{"formula": "CaO3", "sg": "Aea2, no. 41", "case": "+1.5% biaxial strain parallel to (001)", "xc": "PBE0", "calculated band gap [eV]": 5.34}
{"formula": "CoSn2", "sg": "Fm-3m, no. 225", "xc": "WC", "calculated band gap [eV]": 0.00}
{"formula": "MgZn2WO6", "sg": "R3", "xc": "HSE", "calculated band gap [eV]": 4.27}
{"formula": "CrSn4", "sg": "Im-3m", "case": "on the lattice of CrAl4", "xc": "HISS", "calculated band gap [eV]": 0.00}
{"formula": "BaC2N2Se2", "sg": "C2/c", "xc": "GW (G0W0@r2SCAN)", "calculated band gap [eV]": 5.90}
{"formula": "Hg4SSe3", "sg": "P-43m", "xc": "HSE", "calculated band gap [eV]": 0.00}
{"formula": "1:2 ordered perovskite Ba3CaTa2O9", "xc": "LAK", "calculated band gap [eV]": 4.11}
{"formula": "La2Zn2Al4SiGe", "sg": "Amm2", "xc": "HSE", "calculated band gap [eV]": 0.00}
{"formula": "La10CuAu", "sg": "I4/mmm, no. 139", "xc": "GGA-PBEsol", "calculated band gap [eV]": 0.00}
{"formula": "Pb5Sn2S5Se2", "sg": "R3m, no. 160", "xc": "LAK", "calculated band gap [eV]": 0.52}
{"formula": "Li2CdSnTe4", "sg": "I-42m", "xc": "HSE", "calculated band gap [eV]": 1.62}
{"formula": "Sn4SiGe3", "sg": "Cm, no. 8", "case": "+1% uniaxial deformation along [001], cell otherwise fixed", "xc": "r2SCAN+rVV10", "calculated band gap [eV]": 0.00}
{"formula": "ZnS", "sg": "Pmmn, no. 59", "xc": "HISS", "calculated band gap [eV]": 3.84, "experiment": "ZnS (phase not stated): band gap = 3.6 eV (300 K)"}
{"formula": "Cu3In3SiSe8", "sg": "P-4, no. 81", "case": "lattice fixed to that of Cu3Ga3SiSe8", "xc": "evGW@r2SCAN", "calculated band gap [eV]": 1.33}
{"formula": "PdSO4", "sg": "C2/c, no. 15", "xc": "optB86b-vdW", "calculated band gap [eV]": 1.20}
{"formula": "BeCdZn2Se4", "sg": "R3m, no. 160", "xc": "DSH+SOC", "calculated band gap [eV]": 2.44}